{"formula": "monoclinic ZrO₂", "sg": "P2₁/c, no. 14", "case": "N-N pair (N_{O}–N_{O}), net charge +3, oxygen site of coordination number 3, defect symmetry C1", "xc": "HSE06 at r2SCAN's lattice", "bond length N-N (at the defect) [Å]": 1.164}
{"formula": "F⁺ fragment ion production via e⁻ + CF₃CF₂CH₃ → CH₃CFCF₃ + F⁺ + 2e⁻ in the gas phase", "case": "parent molecule: 1,1,1,2,2-pentafluoropropane", "xc": "PBE0-D3(BJ)//ωB97X-D3(BJ)", "thermochemical threshold energy at 0 K [eV]": 22.32}
{"formula": "Ni(iPr-DAD)2/SiH₂Cl₂ thermal ALD of NiSi₂ on Si-terminated NiSi₂(111)", "case": "doses: 10 Pa for 2 s then 100 Pa for 10 s, with 5 s purges, iPr-dad: 1,4-diisopropyl-1,4-diazabutadiene", "xc": "a mean-field microkinetic model on optB88-vdW//rev-vdW-DF2 (worse than guessing on published processes)", "remark": "this model missed its lab check; growth from the precursor alone may be false; the model has no sink for the precursor's carbon, so any that stays limits growth; some by-products' volatility is assumed; saturation is unsure, as dense layers rebuild the surface; self-limited growth, off the film's composition, with solid C favoured; not yet steady", "net Ni growth per cycle (300 °C) [atoms/nm²]": 0.23, "net Si growth per cycle (300 °C) [atoms/nm²]": 0.24}
{"formula": "amorphous Si₃N₄ with 4.3 NH₂ and 4.3 NH per 100 Å² of surface", "case": "reaction N-H* + Mo(NtBu)2(NMe2)2 → N-Mo(NtBu)2(NMe2)* + HNMe2 (Mo(NtBu)2(NMe2)2 = bis(tert-butylimido)bis(dimethylamido)molybdenum) at a full inhibitor layer of acetylacetone (enol) (bound by Hacac + NH2* → C5H7O2* + NH3; 3.4 per nm²), less one molecule per cell,, 1.16 nm² supercell, gas pressure 10 Pa", "xc": "transition-state theory on optB88-vdW//r2SCAN+rVV10", "remark": "not checked against measurements; from a constrained structure, not a true saddle; its edge-sharing tetrahedra may be unusually reactive; one patch of a glass that a learned potential made; the slab has a lower form; with estimated vibrations", "log10 of the reverse rate constant in s⁻¹ (250 °C)": 9.6, "log10 of the reaction probability per collision (250 °C)": -30.1}
{"formula": "amorphous SiO₂ capped with amorphous La₂O₃", "case": "O atom (bonded to 2 Si at 1.63 to 1.68 Å and 1 La at 2.80 Å; 1.4 Å into the amorphous SiO2 from the interface) in a stack", "xc": "r2SCAN ΔSCF on HSE06 geometries", "remark": "atoms' shifts narrowly missed their lab check; one small model of the interface; includes this model's interface dipole", "core-level O 1s binding-energy shift (relative to the mean line inside the amorphous La2O3) [eV]": 3.06}
{"formula": "gas-phase electron–RhOBr collision process yielding the RhO⁺ fragment ion, a neutral Br atom and 2 free electrons", "xc": "CCSD(T)//ωB97X-D3(BJ)", "remark": "not checked against measurements; some of this molecule's thresholds have a large triples correction", "thermochemical threshold energy at 0 K [eV]": 11.47}
{"formula": "Co(CH₃N(CH₂)CH₂CH₂N(CH₃)CH₃)Cl₂ on Si-terminated CoSi₂(111)", "xc": "RPBE//rev-vdW-DF2", "remark": "the same calculation in rev-vdW-DF2 missed its lab check", "formation energy (against Co(s), CH4(g), NH3(g), HCl(g) and H2(g)) [eV]": 6.98}
{"formula": "gas-phase dissociation ZrCl(OEt)⁻ → Zr(OEt) + Cl⁻", "xc": "ωB97M-V//ωB97X-D3(BJ)", "remark": "not checked against measurements", "dissociation energy at 0 K [eV]": 2.62}
{"formula": "amorphous SiO2 with 4.1 OH per nm²", "case": "methoxytrimethylsilane adsorbed, 1.45 nm² cell", "xc": "r2SCAN+rVV10", "remark": "one patch of a glass that a learned potential made; the slab has a lower form", "shortest distance from the molecule's O to the surface's H [Å]": 1.72, "net Bader charge of the adsorbed molecule [e]": 0.05}
{"formula": "bulk InP (F-43m) in which 1.56% of the phosphorus sites are occupied by bismuth (impurity density 3.1×10²⁰ cm⁻³)", "case": "without spin-orbit coupling, r2SCAN+rVV10 cell size and shape kept as before doping, periodically spaced neutral dopants", "xc": "LAK on r2SCAN geometries", "remark": "not checked against measurements", "band velocity relative to the undoped band's (corrected for the array's band folding, conduction band, at the level that one electron per dopant would reach)": 1.01, "spectral weight kept by the unfolded band (conduction band, at the level that one electron per dopant would reach) [%]": 98, "share of the band on Bi (conduction band, at the level that one electron per dopant would reach) [%]": 0.3, "share of the band on the replaced atom before doping (conduction band, at the level that one electron per dopant would reach) [%]": 0.6}
{"formula": "freestanding (-101)-oriented monoclinic HfO₂ (P21/c) thin film with a thickness of 8 cation layers", "case": "NH groups replacing surface oxygen one for one, 1 per 35 Å² on each face", "xc": "PBEsol on r2SCAN+rVV10 geometries", "remark": "not checked against measurements", "surface energy (mean of both faces, relative to the crystal and free NH3 and H2O at 0 K) [J/m²]": 1.9, "energy relative to the bulk monoclinic (P21/c) phase and free NH3 and H2O at 0 K [meV per cation]": 517.2, "energy change from the bare film (per O replaced by NH, taking up NH3 and giving off H2O, negative if favorable) [eV]": 0.900}
{"formula": "H interstitial in amorphous In-Zn-O (In:Zn = 2:1)", "case": "model 4 (168 atoms/cell)", "xc": "r2SCAN + transition-state theory", "remark": "a learned potential made the glass; the activation energy is too high, to judge by measurements", "log10 of the defect's diffusivity in cm²/s (charge +1, at 100 °C)": -20.2, "log10 of the defect's diffusivity in cm²/s (charge +1, at 200 °C)": -16.1, "log10 of the defect's diffusivity in cm²/s (charge +1, at 300 °C)": -13.5, "log10 of the defect's diffusivity in cm²/s (charge +1, at 400 °C)": -11.7}